Simulation summary

V<sub>5</sub>S<sub>4</sub> [I4/m] (ε_[001] = +0.5%, uniaxial) was studied in vdW-DF2, where its calculated band-gap energy equals 0.00 eV.
Within PBEsol, NaCaTlSi [F-43m] (remark: doubtful: the gap is so narrow that the bands may be crossed or inverted) is found to have a calculated band-gap energy of 0.09 eV.
Within optB88-vdW, BaPt<sub>3</sub>Ge [I4mm] (with the lattice vectors of BaAu<sub>3</sub>Ge) is found to have a calculated band-gap energy of 0.00 eV.
Within HISS, In<sub>4</sub>BiSe<sub>3</sub> [I4/mmm] is found to have a calculated band-gap energy of 0.00 eV.
Within PBEsol, Y<sub>3</sub>Mg<sub>4</sub>Al<sub>2</sub> [C2/m] (with the lattice vectors of Y<sub>3</sub>In<sub>4</sub>Al<sub>2</sub>) is found to have a calculated band-gap energy of 0.00 eV.
Within rev-vdW-DF2, CTe2 [Pbcn] is found to have a calculated band-gap energy of 0.60 eV.
Within PBEsol, Y<sub>2</sub>S<sub>3</sub> [Fddd] (+1% equibiaxial strain in (001)) is found to have a calculated band-gap energy of 1.61 eV. Experimentally, unstrained Y2S3 (monoclinic, P21/m) has a band gap of 2.58 eV.
C<sub>12</sub>H<sub>4</sub>P<sub>2</sub>Se<sub>2</sub> [P-1] (pressure: 6 GPa) was studied in HSE06+D3, where its calculated band-gap energy equals 0.72 eV.
PbMn2F6 [P-31m] was studied in PBEsol+DMFT, where its calculated band-gap energy equals 5.93 eV.
Sc<sub>2</sub>IrNi<sub>2</sub>Pt [C2/c] (+3.38% shear deformation between [001] and [010]) was studied in HISS, where its calculated band-gap energy equals 0.00 eV.
BiNi<sub>2</sub>GaO<sub>6</sub> [R3] (-2.4% equibiaxial strain in (11-20)) was studied in HSEsol (remark: doubtful: the cell isn't fully relaxed), where its calculated band-gap energy equals 1.06 eV.
RuFe<sub>2</sub>Al<sub>3</sub> [P4/mmm] was studied in PBEsol+DMFT, where its calculated band-gap energy equals 0.00 eV.
CIP [Pmmn] was studied in DD-r²SCANH, where its calculated band-gap energy equals 4.79 eV.
Within vdW-DF-cx, InGa<sub>6</sub>As<sub>5</sub>P<sub>2</sub> [Imm2] is found to have a calculated band-gap energy of 0.57 eV.
Mg<sub>2</sub>Cd<sub>3</sub>ZnO<sub>6</sub> [P2/m] (uniaxial [010] strain of -1.5%, laterally clamped) was studied in vdW-DF-cx, where its calculated band-gap energy equals 0.29 eV.
MgHfPd<sub>2</sub> [Fm-3m] was studied in r2SCAN, where its calculated band-gap energy equals 0.00 eV.
Within SOGGA, ScIn<sub>2</sub>AlGaN<sub>5</sub> [Cm] is found to have a calculated band-gap energy of 1.33 eV.
Li<sub>2</sub>Lu<sub>2</sub>Pd<sub>2</sub>SnSi [R3m] was studied in SCAN0, where its calculated band-gap energy equals 1.32 eV.
Within r2SCAN, TiInCl<sub>6</sub> [R-3] is found to have a calculated band-gap energy of 0.00 eV.
Li<sub>3</sub>SbS<sub>4</sub> [I4/mmm] (pressure: 4.5 GPa) was studied in r²SCAN+D4, where its calculated band-gap energy equals 0.00 eV.
ZnPbO<sub>3</sub> [R3c] (with the lattice vectors of ZnMoO<sub>3</sub>) was studied in HSE06, where its calculated band-gap energy equals 1.36 eV.
Within HSE06+D3, Na<sub>2</sub>Bi<sub>2</sub>O<sub>2</sub>SSe [P4mm] is found to have a calculated band-gap energy of 1.75 eV.
Within HSE06, Mn<sub>5</sub>SeTe<sub>4</sub> [I-4m2] (with the lattice vectors of Cd<sub>5</sub>SeTe<sub>4</sub>) is found to have a calculated band-gap energy of 1.52 eV.
Within DD-PBE0, SnTeS<sub>4</sub> [P2/m] (+3% shear deformation between [100] and [010]) is found to have a calculated band-gap energy of 1.14 eV.
Within HSE06, LiAlSiGeO<sub>6</sub> [P2] (-0.5% equibiaxial strain in (010)) is found to have a calculated band-gap energy of 6.30 eV.
Within HSE06, ZnPbH6 [R-3m] (on the lattice of NiPbH6) is found to have a calculated band-gap energy of 0.00 eV.
Mg<sub>2</sub>La<sub>2</sub>Sb<sub>2</sub>As [I4/mmm] was studied in r²SCAN+D3(BJ)-ATM, where its calculated band-gap energy equals 0.00 eV.
CdPb<sub>2</sub>Br<sub>6</sub> [R-3m] was studied in LDA, where its calculated band-gap energy equals 2.16 eV.
HfZr<sub>3</sub>Se<sub>6</sub>Te<sub>2</sub> [P3m1] (pressure: 4.5 GPa) was studied in HSE06+D3(BJ), where its calculated band-gap energy equals 0.00 eV.
Within HSE06, CsBrF<sub>6</sub> [R-3m] (uniaxial [0001] strain of +3%, laterally clamped) is found to have a calculated band-gap energy of 5.27 eV.
Within HSE06, C<sub>4</sub>H<sub>7</sub>BrINTe<sub>2</sub> [Cc] (ε_[001] = +1%, uniaxial) is found to have a calculated band-gap energy of 2.76 eV.
Within r2SCAN, InGa3Al3As7 [R3m] is found to have a calculated band-gap energy of 0.85 eV.